Computed values

formula  symmetry  system  method  quasiparticle weight Z at the Fermi level by G0W0 from PBEsol  narrowing of the bands at the Fermi level by G0W0 from PBEsol [%]  occupied bandwidth by G0W0 from PBEsol [eV]
HfRbSe2  P-3m1, #164  start: PBEsol  G₀W₀@PBEsol  0.649  -2  0.84
NaSn4S8  C2/m  start: PBEsol  G₀W₀@PBEsol  0.624  -3  0.41
Heusler AlCu2Ti  -  start: PBEsol  G₀W₀@PBEsol  0.65  -9  10.16
BaKO6Ta2  Fm-3m, #225  start: PBEsol  G₀W₀@PBEsol  0.661  8  0.71
mercury(II) oxide (HgO)  Pm-3m, #221  start: PBEsol  G₀W₀@PBEsol  0.603  -7  8.15